Calculated properties

InGa2AlO6 (R3) was studied in revTPSS, where its electron band mass equals 0.23 m0.
ScIn3O6 (R3) was studied in mBJ, where its electron band mass equals 0.37 m0.
GaAl5As6 (Pmm2) (ε_[010] = +1%, uniaxial) was studied in LDA, where its electron band mass equals 0.31 m0.
Within GGA-PBE, BaSrZr2O6 (P4/mmm) (+4.5% shear strain between [100] and [001]) is found to have an electron band mass of 0.47 m0.
β-Li3PO4 (ε_[001] = +1.6%, uniaxial) was studied in GGA-PBE, where its electron band mass equals 0.61 m0.
Within GGA-PBEsol, SnSi4Ge5 (Cm) (ε_[001] = +1.6%, uniaxial) (remark: doubtful: the gap is so narrow that the bands may be inverted) is found to have an electron band mass of 0.27 m0.
Cd2HgF6 (P-3m1) (+3% equibiaxial strain in (0001)) was studied in r²SCAN, where its electron band mass equals 0.42 m0.
Within PBE+D3(BJ), ScAlSe2Te (R3m) is found to have an electron band mass of 0.43 m0.
Within GGA-PBEsol, HfSiO4 (P-6m2) (-3% equibiaxial strain in (0001)) is found to have an electron band mass of 0.68 m0.
cubic K2SnBr6 (Fm-3m) was studied in GLLB-SC, where its electron band mass equals 0.38 m0.
Within GGA-PBE, Ge3N4 (P31c) (+3% biaxial strain in the (0001) plane) is found to have an electron band mass of 0.23 m0.
Within GGA-PBE, Sr2HfTiO6 (I4/m) (-1.5% equibiaxial strain in (001)) (remark: doubtful) is found to have an electron band mass of 0.83 m0.